Computed values

Within r²SCAN-L, S substituting for O (next to 2 Ru and 1 W) in RuWO5 [Amm2] (1 in 20) (remark: doubtful: the cells may differ in a second way, such as a distortion that only some of them made, so their differences needn't come from the stated change) is found to have a DOS near E_F (about ±0.4 eV) of 0.236 states/eV per atom. Within PBEsol+SOC, MgSc2Sn2 [P4/mbm] is found to have a DOS near E_F (about ±0.4 eV) of 0.528 states/eV per atom.